Calculated properties

[SevenNet-0 (machine-learned potential)] Sr2SiN2Cl2 in C2/m, monoclinic: volume = 23 Å³/atom
[DFT-PBEsol] Li2TaNbO6 in P4/m, tetragonal, P = 5 GPa: electron effective mass = 0.45 m_e
[SevenNet-l3i5+D3(BJ) (machine-learned potential)] PbSc2ZrO6 in R32: formation energy = -2.9 eV/atom
[PET-OMAD-S (machine-learned potential)] Ag4BN2Cl in P4/mmm, tetragonal: elastic constant C11 = 113.2 GPa, elastic constant C12 = 63.07 GPa, elastic constant C13 = 66.12 GPa, elastic constant C33 = 118.4 GPa, elastic constant C44 = -143.0 GPa
[DFT-r2SCAN] GeZnO2 in Pmn21, orthorhombic: calculated band gap = 2.2 eV
[DFT (LDA)] Ag2Cu2PF in P4mm: density of states within about 0.2 eV of the Fermi level = 0.129 states/eV per atom
[PBE+rVV10L] ordered NbSe0.5Te1.5 in P3m1, trigonal: formation energy = -0.5 eV/atom
[DFT-PBEsol] HfSiO4 in Ima2, orthorhombic, P = 3 GPa: electron effective mass = 0.94 m_e
[DFT-PBEsol] Nb4MnC2S4 in P2/m, monoclinic, +3% [100] uniaxial strain, lateral dimensions fixed: density of states within about 0.4 eV of the Fermi level = 0.465 states/eV per atom, spin polarisation near the Fermi level = -11.85 %, largest spin moment on one atom = 1.909 μB, energy relative to the unstrained cell = 9.805 meV/atom, uniaxial stress, positive in tension = 7.683 GPa
[DFT-PBE] fluorite-type Al2Cu, (001) plane strained biaxially by +3%, remaining dimensions unchanged: density of states within about 0.2 eV of the Fermi level = 0.305 states/eV per atom, mean Fermi velocity = 10.94 10⁵ m/s, energy relative to the unstrained cell = 17.07 meV/atom, mean in-plane stress, positive in tension = 5.610 GPa
[AM05] WS2 in Pa-3, cubic: density of states within about 0.4 eV of the Fermi level = 1.008 states/eV per atom
[PBE+D3(BJ)] In2SbAsSeTe5 in Pm, monoclinic, (001) plane strained biaxially by -2%: longest distance from Te to its first shell of neighbours = 3.090 Å, strain normal to the (001) plane = 2.488 %
[DFT-PBEsol] LuYAl2O6 in Imm2, orthorhombic (remark: without LO-TO splitting): highest zone-center phonon = 755 cm-1
[DFT-r2SCAN] ordered Zr0.25Ti0.75O2 in Immm, orthorhombic, (001) plane strained biaxially by +2%, remaining dimensions unchanged (remark: doubtful): electron effective mass = 1.11 m_e
[DFT-r2SCAN] CuAlO2 in R-3m, rhombohedral: density = 5.513 g/cm³, mean distance to the nearest neighbour = 2.014 Å, lattice constant a = 2.803 Å, lattice constant c = 16.27 Å, mean distance from the Cu site to its 12 nearest neighbours = 2.582 Å [observed: density 5.104 g/cm³ (rhombohedral, X-ray), a = 2.857, c = 16.939 Å (delafossite)]
[DFT-PBE] ordered In0.5Ga0.5Se, 2D slab, at the lattice parameters of InGaS2 (remark: doubtful): electron affinity = 3.7 eV
[DFT-PBE] Rb2CdHfSe4 in P-6m2: density of states within about 0.2 eV of the Fermi level = 0.551 states/eV per atom
[DFT-PBE] Fe2Co2MnNi in P4/mmm, tetragonal: formation energy = 0.0 eV/atom
[DFT-PBE] AgCrS2 in R3m, rhombohedral, +2% [0001] uniaxial strain: calculated band gap = 0.7 eV
[DFT-PBEsol] MoTi in Pm-3m (remark: doubtful): transverse speed of sound in a polycrystal = 1.456 km/s, elastic Debye temperature = 199.2 K
[DFT-r2SCAN] WGeSi2O8 in P3m1, trigonal: electron effective mass = 1.68 m_e
[DFT-r2SCAN] Ba3HfSn2O9 in P4/mmm, tetragonal: volume = 14 Å³/atom
[DFT-PBEsol] VNbO5 in Pm, monoclinic: volume = 12 Å³/atom
[PET-OMAD-S (machine-learned potential)] ZrSnSe3Te, 2D slab, strained +3% along both in-plane axes: energy relative to the unstrained cell = 14.68 meV/atom, mean in-plane stress, positive in tension = 1.708 N/m